| Compound | Functional | Remark | Result |
|---|---|---|---|
| Ge at the Sn site of monolayer SnSe in its puckered, phosphorene-type phase (free-standing) | HSE | not checked against measurements | formation energy when neutral (from diamond-structure Ge and α-Sn) 0.46 eV |
| Ga replacing B next to a vacant N site in a free-standing h-BN monolayer | rev-vdW-DF2 | a lower bound, as the guest's own compounds aren't counted; not checked against measurements | uncharged-defect formation energy (B-rich, μ_Ga from solid Ga) 5.63 eV; uncharged-defect formation energy (N-rich, μ_Ga from solid Ga) 5.63 eV |
| substitutional defect Ir_Mo in an unsupported 2H-MoSe2 sheet one monolayer thick | rev-vdW-DF2 | not checked against measurements | E_form (neutral, vs. fcc Ir and bcc Mo) 3.31 eV |
| Ru adsorbed on free-standing single-layer 2H-MoS2 | rev-vdW-DF2 | not checked against measurements | E_f (q = 0) vs. hcp Ru 3.96 eV |
| In at the Sn site of monolayer SnS in its puckered, phosphorene-type phase (free-standing) | rev-vdW-DF2 | not checked against measurements | neutral formation energy referenced to solid In and α-Sn 0.59 eV |
| single Nb-for-W substitution in a freestanding 2H-WS2 monolayer strained in plane to ε_xx = ε_yy = −2% | HSE | depends on the cell's size; not checked against measurements | neutral formation energy from bcc Nb and bcc W -0.34 eV |
| Mg substituting for Ga in free-standing monolayer GaSe | rev-vdW-DF2 | not checked against measurements | formation energy when neutral (from hcp Mg and solid Ga) 0.14 eV |
| S substituting for Se in free-standing monolayer InSe | r2SCAN+rVV10 | not checked against measurements | formation energy when neutral (from α-S and solid Se) -0.07 eV |
| substitutional vanadium (V_W) in free-standing ML 2H-WSe2 at 4% tensile biaxial strain | r2SCAN+rVV10 | a lower bound, as the guest's own compounds aren't counted; not checked against measurements | neutral dopant formation energy in W-rich conditions with bcc V as the dopant reference -0.51 eV; neutral dopant formation energy in Se-rich conditions with bcc V as the dopant reference -1.99 eV |
| adsorbed oxygen atom on freestanding single-layer arsenene (β phase) | HSE | depends on the cell's size; not checked against measurements | E_form (neutral, from O2 gas) -1.04 eV |
| F on S's site in free-standing monolayer GaS | HSE | a lower bound, as the guest's own compounds aren't counted; not checked against measurements | formation energy at q = 0 under gallium-rich conditions with F2 gas as the fluorine source -2.04 eV; formation energy at q = 0 under sulfur-rich conditions with F2 gas as the fluorine source -0.49 eV |
| F_Se in free-standing monolayer 1T-PtSe2 | HSE | a hybrid suits the metal reservoir poorly; not checked against measurements | neutral defect formation energy referenced to F2 gas and solid Se -0.50 eV |